RuAl(110) with 4.0 F per nm² on its terrace, etch step *RuF + *F → RuF2(g) (the Ru is an adatom, and takes F from the terrace), 1.00 nm² surface cell by r²SCAN+rVV10 (remark: not checked against measurements; r2SCAN+rVV10's magnetism here may be an artefact; the open-shell product is less sure) => overall barrier (largest rise from any state to a later one, desorption included) 4.51 eV
hydroxylated monoclinic HfO2(-111), with 2.3 terminal OH and 2.3 bridging OH per nm², reaction O-H* + Si(OEt)4 → O-Si(OEt)3* + EtOH (first ligand exchange), 1.31 nm² cell by RPBE//r²SCAN+rVV10 (remark: r2SCAN+rVV10 missed its lab check on barriers; the path ends above the lowest product, and the step's own rise may be far lower) => overall barrier (largest rise from any state to a later one, desorption included) 1.23 eV
α-AlF3(01-12) at its fivefold site, ligand transfer F* + Zn(C2H5)2 → C2H5* + ZnF(C2H5), which hands C2H5 to a top Al atom (originally bonded to 5 F), 1.92 nm² cell by r²SCAN+rVV10 (remark: this method missed its lab check on barriers; a lower path may exist; the product has a lower form) => overall barrier (largest rise from any state to a later one, desorption included) 3.18 eV
β-Si3N4(0001) with surface group densities of 6.0 nm⁻² for NH2 and 6.0 nm⁻² for NH, etch step (*N)SnF3 + HCl(g) → *NH + SnClF3(g) (HCl breaking the last Sn-N back bond; once the site has reacted with 2 HF; Sn in place of the reacting Si atom; the site also has a dative bond to *NH; the site also has a dative bond to *NH2), 1.50 nm² surface cell by RPBE//r²SCAN+rVV10 (remark: r2SCAN+rVV10 missed its lab check on barriers; a higher saddle may lie on the way; the saddle covers only a later part of the step) => overall barrier (largest rise from any state to a later one, desorption included) 1.16 eV
H penetration into stepped Ir(211), most weakly bound H adatom at a coverage of 15.1 atoms/nm² (11 per cell), the rest remaining adsorbed, from its most stable surface site to its most stable subsurface site within 2.15 Å of the surface by BEEF-vdW on rescaled rev-vdW-DF2 geometries (remark: not checked against measurements; a lower route may have been missed) => overall barrier (without zero-point energy) 1.25 eV
inward diffusion of B at the Mo(111) surface, 1.9 B atoms/nm², from its most stable site on the surface to that up to 2.15 Å deep by BEEF-vdW on rescaled rev-vdW-DF2 geometries (remark: not checked against measurements; a whole plane shifted sideways, so it may depend on the slab's size) => overall barrier (without zero-point energy) 2.28 eV
(10-10) face of α-quartz SiO2 carrying 7.6 vicinal silanol groups per nm², etch step (*O)3Si(OH) + HF(g) + NH3(g) → (*O)2SiF(OH) + *OH + NH3(g) (HF breaking the Si-O back bond, with NH3 as the proton's relay), 1.31 nm² surface cell by HSE06-D3(BJ)//r²SCAN+rVV10 with a CCSD(T) cluster correction (remark: r2SCAN+rVV10 missed its lab check on barriers; a better way to the gas may need less; a higher saddle may lie on the way; a proton is already shared or passed in the adsorbed state) => overall barrier (largest rise from any state to a later one, desorption included) 2.04 eV
near-surface H out-diffusion in Pd(111), 10.1 H/nm² adlayer (6/cell), weakest-bound atom, 2.15–4.3 Å deep → subsurface ≤ 2.15 Å deep, most stable site of each range, rest on the surface by rev-vdW-DF2 (remark: not checked against measurements) => overall barrier (without zero-point energy) 0.17 eV, zero-point correction to the barrier 0.11 eV, rate prefactor (300 °C) 2.3e+12 s⁻¹